DFT results

Formula	Symmetry	Case	Theory	Remark	Result
Ca2CrO3Cl	P4/nmm	-	rVV10	without LO-TO splitting	ω_max(Γ) 691 1/cm
Ti3AlC	Pm-3m, no. 221	-	GGA-PBEsol	-	density of states within about 0.2 eV of the Fermi energy 0.584 states/eV per atom
Ba2Pb4HfO8	I4/mmm, no. 139	3 GPa	SG4	-	computed energy gap 1.0 eV
TaPt6Pb	Amm2, no. 38	+0.5% biaxial strain parallel to (100)	r²SCAN	-	cell volume per atom 17 Å³ per atom
Ru2Te	P63/mmc, no. 194	-	DFT-LDA	doubtful: it includes the strain energy of another functional's geometry	ΔHf 0.4 eV per atom
ordered Sn2.5Si0.5N4	R-3m, no. 166	fixed Sn5GeN8 cell	r²SCAN	-	orientationally averaged effective hole mass (harmonic average) 0.805 m0
HfGe2	Cmcm	-1.5% uniaxial strain along [100]	GGA-PBEsol	-	density of states within about 0.2 eV of the Fermi energy 0.278 states/eV per atom; E(ε) − E(0) 2.000 meV atom⁻¹; applied uniaxial stress (σ > 0 for tension) -2.357 GPa
Rh6SnPb	Cm, no. 8	-	mBEEF	doubtful: it includes the strain energy of another functional's geometry	ΔHf -0.1 eV per atom